Computed values

formula  symmetry  method  remark  formation energy [eV/atom]
CaPb<sub>2</sub>SSnTe<sub>3</sub>  Pm, No. 6  SCAN  doubtful: it includes the strain energy of another functional's geometry  -0.74
Cr<sub>7</sub>Ge  Pm-3, No. 200  RPA@r²SCAN  -  0.00
Nb<sub>2</sub>O<sub>6</sub>Sc  P-1, No. 2  MACE-MPA-0 (machine-learned potential)  -  -2.97
C<sub>2</sub>N<sub>2</sub>S<sub>3</sub>  Pnma, No. 62  PBEsol+D3(BJ)  doubtful: it includes the strain energy of another functional's geometry  0.38